Compound  Space group  Case  Method  Remark  Highest optical phonon frequency at Γ [cm-1]
SrMgAg$_{5}$ intermetallic  I$\bar{4}$m2  -1.5% uniaxial strain along [001]  r2SCAN  without LO-TO splitting  270
HfGeO$_{4}$  I4$_{1}$/a  -1.2% uniaxial strain along [100]  r2SCAN  without LO-TO splitting  808
Zn2Hg2Se3Te  P3m1  on the lattice of Cd2Hg2Se3Te  SevenNet-l3i5 (machine-learned potential)  without LO-TO splitting  167
In$_{3}$Al$_{4}$P$_{4}$As$_{3}$  R3m  at 2 GPa  HSE06  without LO-TO splitting  470
ordered PbSe$_{0.6}$Te$_{0.4}$  R3m  -  r2SCAN  without LO-TO splitting  166
Hf$_{2}$Rh intermetallic  P$\bar{3}$m1  -  r2SCAN  without LO-TO splitting  163
YInGaAlN$_{4}$  Pm  -  r2SCAN  without LO-TO splitting  723
VAgGa$_{2}$ intermetallic  P4/mmm  -  PBEsol  without LO-TO splitting  280